Compound  Method  Work of separation [J/m²]  Shortest distance across [Å]  Interface dipole [eV]
cadmium cyanamide (01-12)/silver orthosilicate (111) interface  r²SCAN+rVV10  0.787  2.13  -0.130
barium antimonate (11-20)/lutetium phosphate (110) interface  r²SCAN+rVV10  1.26  2.02  -1.45